First-principles data

## amorphous InGaZnO4 (a-InGaZnO4), Ga atom (bonded to 4 O; 3.88 Å from the defect) at interstitial H (charge -1; as a hydroxyl; nearest metals Ga at 2.4 Å, Ga at 2.6 Å, Zn at 2.9 Å, In at 2.9 Å and Zn at 3.0 Å)
LAK on r2SCAN geometries results
remark: such values missed their lab check; a learned potential made the glass; it may ionize in a larger cell; metals trap two of the electrons, and in HSE06 such forms are almost never as stable as charge +1; includes a lasting rearrangement of the glass
⁷¹Ga quadrupolar coupling constant C_Q: -16.1 MHz